Calculated properties

Compound  System  Functional  Remark  Arrhenius activation energy of molecular desorption at 250 °C [eV]  log10[k_des,mol (s⁻¹)] at 150 °C  log10[k_des,mol (s⁻¹)] at 250 °C  log10[k_des,mol (s⁻¹)] at 350 °C  log10[k_des,mol (s⁻¹)] at 450 °C
amorphous HfO2 with 6.7×10¹⁴ OH/cm²  H2O adsorbed on a full inhibitor layer of HCOOH (bound by HCOOH + OH* → CHO2* + H2O; 6.7 per nm²), 1.19 nm² cell  transition-state theory on rev-vdW-DF2//r²SCAN+rVV10  r2SCAN+rVV10 missed its lab check on layers' densities and losses; one patch of a glass that a learned potential made  0.50  10.6  11.7  12.5  13.0